Calculated properties

[r2SCAN+rVV10] ZrTiSe4 [P2/m], Na substituting for Zr, 1 in 4: cell length a = 5.776 Å, cell parameter along the b axis = 3.700 Å, cell length c = 6.561 Å, average distance from the dopant site to its 6 nearest neighbors = 2.847 Å, volume change per atom = -2.148 %
[MS1] TiW2NbO8 [Cmmm]: electronic density of states near the Fermi level (within about 0.4 eV) = 0.388 states/eV per atom
[DFT-r2SCAN] Sc2GeS [R-3m]: E_form = -1.55 eV/atom
[DFT-r2SCAN] B2 PdAl, point defect Pt_Al, x_Pt = 12.5%: electronic density of states near the Fermi level (within about 0.4 eV) = 0.348 states/eV per atom
[DFT-HSE06] boron carbide (B13C2): electronic density of states near the Fermi level (within about 0.4 eV) = 0.178 states/eV per atom
[PET-OMAD-S (machine-learned potential)] Pd4Au3Sn2 [C2/m]: V/N = 16.5 Å³/atom
[DFT-HSE06] Au1 Ca1 Pd1 [No. 12], point defect Cu_Au, 1 in every 12 substituted: electronic density of states near the Fermi level (within about 0.4 eV) = 0.282 states/eV per atom
[DFT-PBEsol] Ba1 Fe2 O14 Si4 Sr2 [No. 5]: V/N = 12.6 Å³/atom
[DFT-PBEsol] Pt2CuGa [I4/mmm]: single-crystal elastic constant C13 = 190.4 GPa, single-crystal elastic constant C33 = 266.9 GPa, single-crystal elastic constant C44 = 84.50 GPa, Hill-averaged Poisson ratio = 0.356, longitudinal sound speed in the polycrystalline material = 4.470 km s⁻¹, transverse wave speed cT in a polycrystalline solid = 2.115 km s⁻¹
[SCAN] Cd3 Cs1 Li1 O4 [No. 8], point defect V_Cd[0] (site 3 of 3), 27-atom supercell, elemental reference states (remark: doubtful: it includes the strain energy of another functional's geometry): formation enthalpy = 4.36 eV
[DFT-r2SCAN] ScFeAl2 [P4/mmm]: cell length a = 3.080 Å, cell length c = 6.694 Å, ρ = 4.046 g/cm3, average nearest-neighbor distance = 2.658 Å, closest atom–atom distance = 2.557 Å
[r2SCAN+rVV10] B2 NiMn, point defect Li_Mn, 1 in every 16 substituted: electronic density of states near the Fermi level (within about 0.4 eV) = 0.436 states/eV per atom, near-EF spin polarization = -28.57 %, total spin magnetic moment of the cell = 71.62 μ_B, highest spin moment of any atom = 3.814 μ_B
[r2SCAN+rVV10] Br6 Na2 Tl1 Y1 [No. 146], point defect Pb_Tl, 1 in every 4 substituted: total spin magnetic moment of the cell = 1 μ_B, highest spin moment of any atom = 0.405 μ_B
[DFT-HSE06] ZrPdAg [P63/mmc], (10-10) surface, 12.3 Å film: electronic density of states near the Fermi level (within about 0.2 eV) = 0.607 states/eV per atom
[HISS] Rh2 Ru1 Sc4 Sn1 [No. 166], point defect Zn_Sn, 1 in every 4 substituted: electronic density of states near the Fermi level (within about 0.4 eV) = 0.353 states/eV per atom
[DFT-r2SCAN] Co1 Ga3 Zr2, (10-10) thin film, thickness ≈ 9 Å, indices referred to the ordered cell: work function Φ = 3.66 eV
[DFT-r2SCAN] Cs3OsO4 [I4/mmm], neutral Cs vacancy (8-fold site), 32-atom cell: near-EF spin polarization = 86.96 %, total spin magnetic moment of the cell = 3 μ_B, highest spin moment of any atom = 0.318 μ_B
[MACE-MPA-0 (machine-learned potential)] Ba2 O6 Rh1 Zr1 [No. 225], point defect Nb_Zr, 1 in every 4 substituted: substitution energy E_sub = 0.90 eV
[N12] Ge2 Ta1 Zr2 [No. 127], (101) facet, 9.9 Å thick layer: electronic density of states near the Fermi level (within about 0.2 eV) = 0.682 states/eV per atom
[DFT-r2SCAN] Ag1 Pt2 Ru3 [No. 8], (010) facet, 6.8 Å thick layer: average nearest-neighbor distance = 2.570 Å, separation of the film's two opposite outermost atomic planes = 5.868 Å, closest atom–atom distance = 2.464 Å
[vdW-DF3-opt1] ordered Sr1.5Ca0.5Zn [No. 123], (110) facet, 8.2 Å thick layer (remark: doubtful): electronic density of states near the Fermi level (within about 0.2 eV) = 1.107 states/eV per atom
[DFT-r2SCAN] Ge1 S5 Sc6 [No. 12]: E_form = -1.97 eV/atom
[DFT-HSE06] Au1 Pd8 Sn2 [No. 71], point defect V_Pd[0] (next to 2 Au, 8 Pd and 2 Sn), 33-atom supercell, elemental reference states (remark: doubtful: it includes the strain energy of another functional's geometry): formation enthalpy = 1.26 eV
[DFT-r2SCAN] Ta3Pd [Pm-3n], neutral Ta vacancy, 32-atom cell, Pd-rich: formation enthalpy = 2.32 eV
[SCAN] Br2 Cl2 Li1 Mn1 Na1 [No. 6] (remark: doubtful): electron effective mass m* = 2.13 m_0
[rMS-RPBEl] Al1 Fe1 Mn1 Mo1 V1 [No. 160]: electronic density of states near the Fermi level (within about 0.4 eV) = 0.564 states/eV per atom
[HISS] Ru1 V3 [No. 225], (110) facet, 6.3 Å thick layer: theoretical bandgap energy = 0.00 eV
[DFT-HSE06] As18 In17 Lu1 [No. 160]: cell length a = 12.97 Å, cell length c = 21.26 Å
[EAM (force field)] Ag1 Cu1 [No. 166], (11-20) facet, 8.3 Å thick layer: E_surf = 1.11 J/m^2
[DFT-PBEsol] Cu1 Pd8 [No. 139]: bulk modulus = 201 GPa
[DFT-PBEsol] Sr2TaO4 [I4/mmm], (100) surface, 10.0 Å film: electronic density of states near the Fermi level (within about 0.2 eV) = 0.383 states/eV per atom
[OFR2] Ba2 Ir1 O6 [No. 186]: electronic density of states near the Fermi level (within about 0.4 eV) = 0.618 states/eV per atom